DFT results

crystal  symmetry  case  theory  remark  electron affinity [eV]
GaAlO3  R3m  sheet, 1 layer  PBE+D3(BJ)  doubtful  4.4